Calculated properties

| formula | symmetry | method | remark | alloy formation enthalpy from the R-3m parent compounds As₂Te₃ and P₂Te₃ [meV atom⁻¹] |
|---|---|---|---|---|
| monoclinic AsPTe₃ | C2/m, no. 12 | vdW-DF3-opt1 | doubtful: the cell and its end members may not have kept one structure | 6.591 |